Calculated properties

bare Cu(111), bis(hexafluoroacetylacetonato)copper adsorbed on a full inhibitor layer of butanethiol (bound by BuSH → C4H9S* + ½ H2; 6.1 per nm²), 1.48 nm² cell by r2SCAN+rVV10 (remark: not checked against measurements) => molecular adsorption energy (negative if bound) -1.05 eV
hydroxylated monoclinic HfO2(-111), with 2.3 terminal OH and 2.3 bridging OH per nm², MoO2Cl2 adsorbed on a full inhibitor layer of butanethiol (bound by BuSH + OH* → C4H9S* + H2O; 3.8 per nm²), less one molecule per cell,, 1.31 nm² cell by HSE06-D3(BJ)//r2SCAN+rVV10 (remark: not checked against measurements) => molecular adsorption energy (negative if bound) -2.21 eV
amorphous SiO<sub>2</sub> with 4.1 OH per 100 Å² of surface, reaction O-H* + Mn(iPr-amd)2 → O-Mn(iPr-amd)* + HiPr-amd (Mn(iPr-amd)2 = bis(N,N'-diisopropylacetamidinato)manganese), 1.45 nm² supercell, gas pressure 10 Pa by transition-state theory on ωB97M-V//r2SCAN+rVV10 (remark: r2SCAN+rVV10 missed its lab check on sticking probabilities; an upper limit; no saddle was found; one patch of a glass that a learned potential made; the slab has a lower form) => log10 of the net rate per site in s⁻¹, ignoring competing reactions (150 °C) 4.1, log10 of the net rate per site in s⁻¹, ignoring competing reactions (250 °C) 4.1, log10 of the net rate per site in s⁻¹, ignoring competing reactions (350 °C) 4.1, log10 of the net rate per site in s⁻¹, ignoring competing reactions (450 °C) 4.0
clean TiN(100) surface, reaction [CH3O]* + Mo(cht)(CO)3 → [CH3O]Mo(cht)(CO)2* + CO (Mo(cht)(CO)3 = tricarbonyl(cycloheptatriene)molybdenum) at a full inhibitor layer of trimethoxy(propyl)silane (bound by Si(nPr)(OMe)3 → SiC5H13O2* + CH3O*; 1.7 per nm²), less one molecule per cell,, supercell area of 1.78 nm² by r2SCAN+rVV10 (remark: not checked against measurements; a spectator ligand has slipped on or left its metal) => reaction energy (from the separated reactants to the adsorbed products) -0.91 eV
pristine W(110), reaction [C4H9S]* + Si2Cl6 → Cl* + [C4H9S]Si(SiCl3)Cl2 at a full inhibitor layer of butanethiol (bound by BuSH → C4H9S* + ½ H2; 6.1 per nm²), less one molecule per cell,, 1.48 nm² supercell, gas pressure 10 Pa by transition-state theory on optB88-vdW//r2SCAN+rVV10 (remark: not checked against measurements; from a constrained structure, not a true saddle; the reference layer relaxed to a lower form; the top may be a constrained point on the way into the layer; with estimated vibrations) => Arrhenius activation energy of the reaction from the adsorbed state (400 °C) 1.94 eV, log10 of the rate constant of the reaction from the adsorbed state in s⁻¹ (400 °C) -2.3, log10 of the reaction probability per collision (400 °C) -14.7
amorphous Si3N4 with 4.3 NH2 and 4.3 NH per nm², reaction [C8H18O3P]* + Mo(CO)6 → [C8H18O3P]Mo(CO)5* + CO at a full inhibitor layer of octylphosphonic acid (bound by OctPO3H2 + NH2* → PC8H18O3* + NH3; 4.3 per nm²), 1.16 nm² cell by HSE06-D3(BJ)//r2SCAN+rVV10 (remark: not checked against measurements; from a constrained structure, not a true saddle; its edge-sharing tetrahedra may be unusually reactive; one patch of a glass that a learned potential made; the slab has a lower form) => transition-state energy (relative to the separated reactants) 4.34 eV, activation barrier (from the adsorbed state) 4.86 eV
bare Ru(0001), reaction [C6H5S]* + HfCp(NMe2)3 → NMe2* + [C6H5S]Hf(C5H5)(NMe2)2* (HfCp(NMe2)3 = (cyclopentadienyl)tris(dimethylamido)hafnium) at a full inhibitor layer of benzenethiol (bound by PhSH → C6H5S* + ½ H2; 1.9 per nm²), 1.57 nm² cell, gas at 10 Pa by transition-state theory on r2SCAN+rVV10 (remark: not checked against measurements; an unconfirmed saddle; the product can fall back, so it assumes a further step that takes 1 s; with estimated vibrations) => log10 of the net rate per site in s⁻¹, ignoring competing reactions (150 °C) -20.1, log10 of the net rate per site in s⁻¹, ignoring competing reactions (250 °C) -19.0, log10 of the net rate per site in s⁻¹, ignoring competing reactions (350 °C) -19.2